Computed values

Rh (biaxial ε_∥ = -2%, (110) plane) was studied in PBEsol+DMFT, where its largest lasting moment of a d shell in the paramagnet equals 0.114 μB, its largest instantaneous moment of a d shell equals 1.320 μB and its mass enhancement of the quasiparticles equals 1.220.
Within SevenNet-l3i5 (machine-learned potential), wolframite-type MgMoO4 is found to have a shear modulus (Hill average) of 46.54 GPa, a Young's modulus (Hill average) of 124.7 GPa, a Poisson's ratio (Hill average) of 0.339, a longitudinal speed of sound in a polycrystal of 6.535 km/s, a transverse speed of sound in a polycrystal of 3.223 km/s and an elastic Debye temperature of 478.9 K.